crystal, space group, functional, incompressibility [GPa]
tetragonal CaIr₄B₄, "P4₂/n, No. 86", GGA-PBE, 223